{"compound": "GeSi2", "space_group": "Cm", "system": "at 6 GPa", "method": "AM05", "remark": "doubtful", "average electron effective mass [m₀]": 0.28}
{"compound": "ordered In0.8Ga0.2Sb", "space_group": "Imm2", "system": "+2.4% uniaxial deformation along [001], cell otherwise fixed", "method": "PBE", "strain energy [meV atom⁻¹]": 3.479, "applied uniaxial stress (σ > 0 for tension) [GPa]": 1.332}
{"compound": "NbPBr", "space_group": "P3m1", "method": "r²SCAN", "density of states within about 0.2 eV of the Fermi energy [states/eV per atom]": 0.822}
{"compound": "ordered Ta0.5Nb0.5C", "space_group": "P-3m1", "method": "PBEsol", "second-order elastic constant C13 [GPa]": 186.6, "second-order elastic constant C33 [GPa]": 662.9, "second-order elastic constant C44 [GPa]": 141.4, "Poisson's ratio from the Hill-averaged bulk and shear moduli": 0.262, "isotropic aggregate V_P [km/s]": 7.047, "transverse elastic wave velocity in the polycrystal [km/s]": 4.004}